When a surface Mo atom (bonded to H and 10 Mo, and to 3 C of the adsorbate; 0.2 Å above the adsorbate-free surface's top heavy atom) beside reacted Mo(C6H6)2 (split into C12H11Mo (on Mo) and H (on Mo)) on clean Mo(110) (adsorbed at an areal density of 0.89/nm²) is calculated with RPBE ΔSCF on r²SCAN+rVV10 geometries (remark: its lab check passed, but had no case like this; other products may be lower), the Mo 3d5/2 BE (vs. EF, one-point calibration to experiment) is 227.93 eV and the Mo 3d5/2 relative binding energy (substrate line set to zero) is 0.03 eV.